{"formula": "PrBi2O4Br", "sg": "P4/mmm", "case": "holes", "xc": "r2SCAN + SOC", "highest power factor normalised by the relaxation time at 300 K [×10¹⁰ W/(m K² s)]": 12, "highest power factor normalised by the relaxation time at 600 K [×10¹⁰ W/(m K² s)]": 35, "highest power factor normalised by the relaxation time at 900 K [×10¹⁰ W/(m K² s)]": 51}
{"formula": "CaO₆Ti₂Zn", "sg": "C2/c", "case": "free carriers (electrons)", "xc": "HSE06 + SOC", "highest power factor normalised by the relaxation time at 300 K [×10¹⁰ W/(m K² s)]": 18, "highest power factor normalised by the relaxation time at 600 K [×10¹⁰ W/(m K² s)]": 22, "highest power factor normalised by the relaxation time at 900 K [×10¹⁰ W/(m K² s)]": 23}
{"formula": "KNaTeO₃·3H₂O", "sg": "P31c", "case": "free carriers (electrons)", "xc": "r2SCAN + SOC", "highest power factor normalised by the relaxation time at 300 K [×10¹⁰ W/(m K² s)]": 12, "highest power factor normalised by the relaxation time at 600 K [×10¹⁰ W/(m K² s)]": 18, "highest power factor normalised by the relaxation time at 900 K [×10¹⁰ W/(m K² s)]": 20}
{"formula": "As₂O₆Pb", "sg": "P3̄1m", "case": "free carriers (electrons)", "xc": "r2SCAN + SOC", "highest power factor normalised by the relaxation time at 300 K [×10¹⁰ W/(m K² s)]": 2.4, "highest power factor normalised by the relaxation time at 600 K [×10¹⁰ W/(m K² s)]": 6.6, "highest power factor normalised by the relaxation time at 900 K [×10¹⁰ W/(m K² s)]": 12}
{"formula": "Hg₂MgS₃", "sg": "Imm2", "case": "free carriers (electrons)", "xc": "r2SCAN + SOC", "highest power factor normalised by the relaxation time at 300 K [×10¹⁰ W/(m K² s)]": 1.4, "highest power factor normalised by the relaxation time at 600 K [×10¹⁰ W/(m K² s)]": 4.0, "highest power factor normalised by the relaxation time at 900 K [×10¹⁰ W/(m K² s)]": 7.2}
{"formula": "CN₂OSn₂", "sg": "Pccn", "case": "free carriers (electrons)", "xc": "HSE06 + SOC", "maximum power factor per unit relaxation time (PF/τ) for Seebeck magnitudes ≥ 100 μV/K at 300 K [×10¹⁰ W/(m K² s)]": 5.8, "maximum power factor per unit relaxation time (PF/τ) for Seebeck magnitudes ≥ 100 μV/K at 600 K [×10¹⁰ W/(m K² s)]": 21}
{"formula": "AgF₄Y", "sg": "P4/mmm", "case": "free carriers (electrons)", "xc": "r2SCAN + SOC", "highest power factor normalised by the relaxation time at 300 K [×10¹⁰ W/(m K² s)]": 3.2, "highest power factor normalised by the relaxation time at 600 K [×10¹⁰ W/(m K² s)]": 8.8, "highest power factor normalised by the relaxation time at 900 K [×10¹⁰ W/(m K² s)]": 16}
{"formula": "Rb₂S₂", "sg": "P6̄2m", "case": "free carriers (electrons)", "xc": "r2SCAN + SOC", "highest power factor normalised by the relaxation time at 300 K [×10¹⁰ W/(m K² s)]": 8.6, "highest power factor normalised by the relaxation time at 600 K [×10¹⁰ W/(m K² s)]": 31, "highest power factor normalised by the relaxation time at 900 K [×10¹⁰ W/(m K² s)]": 55}
{"formula": "Ag2CdGeS4", "sg": "Pmn21", "case": "electrons", "xc": "r2SCAN + SOC", "highest power factor normalised by the relaxation time at 300 K [×10¹⁰ W/(m K² s)]": 1.6, "highest power factor normalised by the relaxation time at 600 K [×10¹⁰ W/(m K² s)]": 4.4, "highest power factor normalised by the relaxation time at 900 K [×10¹⁰ W/(m K² s)]": 7.9}
{"formula": "rock salt SnTe", "sg": "Fm3̄m", "case": "free carriers (electrons)", "xc": "HSE06 + SOC", "highest power factor normalised by the relaxation time at 300 K [×10¹⁰ W/(m K² s)]": 35, "highest power factor normalised by the relaxation time at 600 K [×10¹⁰ W/(m K² s)]": 140, "highest power factor normalised by the relaxation time at 900 K [×10¹⁰ W/(m K² s)]": 280}
{"formula": "Ge₃Mg₂O₈", "sg": "C2/m", "case": "free carriers (electrons)", "xc": "HSE06 + SOC", "highest power factor normalised by the relaxation time at 300 K [×10¹⁰ W/(m K² s)]": 2.5, "highest power factor normalised by the relaxation time at 600 K [×10¹⁰ W/(m K² s)]": 6.9, "highest power factor normalised by the relaxation time at 900 K [×10¹⁰ W/(m K² s)]": 12}
{"formula": "O₁₁Pb₉Ti", "sg": "P4", "case": "p-type carriers", "xc": "HSE06 + SOC", "highest power factor normalised by the relaxation time at 300 K [×10¹⁰ W/(m K² s)]": 7.3, "highest power factor normalised by the relaxation time at 600 K [×10¹⁰ W/(m K² s)]": 12, "highest power factor normalised by the relaxation time at 900 K [×10¹⁰ W/(m K² s)]": 16}